DFT results

Within PBEsol on rescaled r²SCAN geometries, the bound N–vacancy pair, with the vacancy on the Sc site, in scandium trialuminide (space group Pm-3m, no. 221) (N next to 4 Al and 1 Sc, including the vacancy's formation, N taken from NH3 with release of H2, removed Sc referred to the pure element) (remark: not checked against measurements) is found to have a dissolution energy neglecting zero-point vibrations of 2.79 eV and a dissolution energy with r2SCAN zero-point correction of 2.37 eV.
Within PBE0-D3(BJ) on r²SCAN+rVV10 geometries, one H2O molecule in Al2O3 in the amorphous state (at one cell's lowest site, centred 2 Å from the nearest atom of the undisturbed glass, closest contact H to O 1.42 Å) (remark: not checked against measurements; a learned potential made the glass; for the intact gas, which may also react with the glass) is found to have an E(host + dissolved gas) − E(host) − E(free gas) of -0.91 eV.
Al on Ti's site in TiSi2 (space group Fddd) was studied in RPBE on r²SCAN geometries (remark: not checked against measurements), where its defect formation energy of dissolved Al, chemical potentials fixed by bulk Al and bulk Ti equals 2.93 eV.
Within HSE06 on r²SCAN geometries, an interstitial Ru in fluorinated silica glass (SiOF) containing 7% F (charge -1, Fermi level at mid-gap, mean over cells' lowest sites) (remark: not checked against measurements; the glass is a bond-switching model) is found to have an insertion energy relative to an isolated Ru atom of 1.23 eV.
Co on Ta's site in TaN (space group P-6m2) was studied in optB86b-vdW on r²SCAN geometries (remark: not checked against measurements), where its defect formation energy of dissolved Co, chemical potentials fixed by bulk Co and bulk Ta equals 3.44 eV.
Ag on N's site in HfN (space group Fm-3m) was studied in DFT-r2SCAN (remark: not checked against measurements), where its E_sol(Ag) vs. bulk Ag and N2 equals 9.01 eV.
Within r²SCAN+rVV10 on rescaled r²SCAN geometries, the bound H–vacancy pair, with the vacancy on the Al site, in Ta2AlC (space group P63/mmc, no. 194) (H next to 3 Ta, including the vacancy's formation, H taken from H2 gas, removed Al referred to the pure element) (remark: not checked against measurements) is found to have a dissolution energy neglecting zero-point vibrations of 2.09 eV and a dissolution energy with r2SCAN zero-point correction of 2.16 eV.
Within r²SCAN+rVV10, one Ar atom in OSG network (SiCOH) of composition Si32C16O48H32 whose bridging units are 25% CH2 (at one cell's lowest site, centred 3.32 Å from the nearest atom of the undisturbed glass, closest contact Ar to H 3.33 Å) (remark: not checked against measurements; the glass is a bond-switching model) is found to have an E(host + dissolved gas) − E(host) − E(free gas) of -0.22 eV and a ΔZPE of dissolution of 0.00 eV.
Mo_{Co} in cobalt disilicide (space group Fm-3m, no. 225) was studied in RPBE on r²SCAN geometries (remark: not checked against measurements), where its defect formation energy of dissolved Mo, chemical potentials fixed by bulk Mo and bulk Co equals 2.52 eV.
Within DFT-r2SCAN, an extra Cu atom in OSG (SiCOH) in which one quarter of the bridges are CH2 (charge +1, Fermi level at mid-gap, mean over cells' lowest sites) (remark: not checked against measurements; the glass is a bond-switching model) is found to have a solution energy relative to bulk Cu of 2.54 eV and an insertion energy relative to an isolated Cu atom of -1.36 eV.
Within PBEsol on r²SCAN geometries, Ru_{C} in titanium silicon carbide (space group P63/mmc, no. 194) (remark: not checked against measurements) is found to have a dissolution energy of Ru with bulk Ru and diamond as reference states of 5.74 eV.
Zn_{N} in tungsten mononitride (space group Pm-3m, no. 221) was studied in DFT-r2SCAN (remark: not checked against measurements), where its E_sol(Zn) vs. bulk Zn and N2 equals 3.37 eV.
interstitial La in OH-containing a-SiO2 at one OH group per six Si (charge 0, mean over cells' lowest sites) was studied in PBEsol on r²SCAN geometries (remark: not checked against measurements; the glass is a bond-switching model), where its solution energy relative to bulk La equals -1.28 eV and its insertion energy relative to an isolated La atom equals -6.03 eV.
Within PBEsol on r²SCAN geometries, an additional aluminum atom in the amorphous Na2Si2O5 matrix (charge +1, Fermi level at mid-gap, mean over cells' lowest sites) (remark: not checked against measurements; a learned potential made the glass; charge or spin leaves the guest in some cells) is found to have a solution energy relative to bulk Al of -1.34 eV and an insertion energy relative to an isolated Al atom of -5.15 eV.
an additional copper atom in the amorphous Si4O5N2 matrix (charge +1, Fermi level at mid-gap, mean over cells' lowest sites) was studied in PBEsol on r²SCAN geometries (remark: not checked against measurements; a learned potential made the glass), where its solution energy relative to bulk Cu equals 1.41 eV and its insertion energy relative to an isolated Cu atom equals -2.67 eV.
Within RPBE on rescaled r²SCAN geometries, N trapped at a vacancy of Ti in TiAl (space group P4/mmm) (N next to 2 Al and 3 Ti, including the vacancy's formation, N taken from N2 gas, removed Ti referred to the pure element) (remark: not checked against measurements; run without spin, though r2SCAN would give the crystal moments; a site further from the vacancy may bind it more) is found to have a dissolution energy neglecting zero-point vibrations of 0.11 eV and a dissolution energy with r2SCAN zero-point correction of 0.13 eV.
an additional gallium atom in the amorphous Si2N2O matrix (charge +3, Fermi level at mid-gap, mean over cells' lowest sites) was studied in HSE06 on r²SCAN geometries (remark: not checked against measurements; a learned potential made the glass; the guest binds to a flaw of the glass in some cells), where its insertion energy relative to an isolated Ga atom equals 1.89 eV.
Within r²SCAN+rVV10 on rescaled r²SCAN geometries, vacancy-trapped nitrogen in copper (space group Fm-3m, no. 225) (N next to 5 Cu, including the vacancy's formation, N taken from N2 gas) (remark: not checked against measurements) is found to have a dissolution energy neglecting zero-point vibrations of 2.76 eV and a dissolution energy with r2SCAN zero-point correction of 2.77 eV.
an extra Ca atom in hydrogenated amorphous silicon carbide (SiC:H) with 42% H (charge 0, mean over cells' lowest sites) was studied in PBEsol on r²SCAN geometries (remark: not checked against measurements; the glass is a bond-switching model; the glass settled further in some cells), where its solution energy relative to bulk Ca equals 0.05 eV and its insertion energy relative to an isolated Ca atom equals -2.06 eV.
Within r²SCAN+rVV10 on rescaled r²SCAN geometries, interstitial H in Mo2C (space group Pbcn) (most stable site, H next to 6 Mo and 2 C, H taken from H2 gas) (remark: not checked against measurements) is found to have a dissolution energy neglecting zero-point vibrations of 0.16 eV and a dissolution energy with r2SCAN zero-point correction of 0.16 eV.
C trapped at a vacancy of Ti in TiSi (space group Pnma) (C next to 2 Si and 3 Ti, including the vacancy's formation, C taken from CH4 with release of H2, removed Ti referred to the pure element) was studied in DFT-r2SCAN (remark: not checked against measurements), where its dissolution energy neglecting zero-point vibrations equals 5.92 eV and its zero-point-corrected energy of solution ΔE_sol equals 5.36 eV.
Interstitial F in Mo3Al (space group Pm-3n) (most stable site, F next to 1 Al and 3 Mo, F taken from F2 gas) was studied in DFT-r2SCAN (remark: not checked against measurements), where its dissolution energy neglecting zero-point vibrations equals 1.06 eV and its zero-point-corrected energy of solution ΔE_sol equals 1.12 eV.
One Ne atom in amorphous SiO2 (low density) (at one cell's lowest site, centred 3.05 Å from the nearest atom of the undisturbed glass, closest contact Ne to O 3.06 Å) was studied in rev-vdW-DF2 on r²SCAN+rVV10 geometries (remark: not checked against measurements; the glass is a bond-switching model), where its E(host + dissolved gas) − E(host) − E(free gas) equals -0.09 eV.
Within PBEsol on r²SCAN geometries, La interstitial in carbon-doped oxide (SiCOH) with CH3:Si = 2:3 (charge 0, mean over cells' lowest sites) (remark: not checked against measurements; the glass is a bond-switching model) is found to have a solution energy relative to bulk La of 1.13 eV and an insertion energy relative to an isolated La atom of -3.61 eV.